DFT results

formula, space group, case, functional, remark, density of states within about 0.4 eV of the Fermi level [states/eV per atom]
Ga4N2PSb, Amm2, -, DFT (r2SCAN), -, 0.138
Sc₂Rh₅B₂Ge, #127, "tantalum incorporated on the scandium sublattice (Ta_Sc), substituted fraction x = 1/8", rev-vdW-DF2, -, 0.312
V₅S₈, #12, "silver incorporated on the vanadium sublattice (Ag_V) (site 3 of 3), substituted fraction x = 1/10", hybrid DFT (HSE06), "doubtful: the cells may be in different spin or electronic states, so their differences needn't come from the stated change", 0.071
Hf₃Zr₃CN₃, #1, -, hybrid DFT (HSE06), -, 0.402